Calculated properties

GaB2NAs2 (P3m1) | DFT (PBEsol) | E_form: -0.2 eV per atom
Zn2Si (P-3m1), fixed Zn2Ga cell | HSE06 hybrid DFT | calculated band-gap energy: 0.0 eV
Zr2CuAs4 (P-4m2), +1.5% biaxial strain in the (001) plane, other dimensions held | DFT-LDA | D(E) averaged from about 0.2 eV below to about 0.2 eV above E_F: 0.263 states/eV per atom | strain energy per atom: 7.170 meV/atom | average in-plane normal stress (+ tensile, − compressive): 4.232 GPa
Bi2GeS (I-42d), fixed Tl2GeS cell | HSE06 hybrid DFT | calculated band-gap energy: 0.0 eV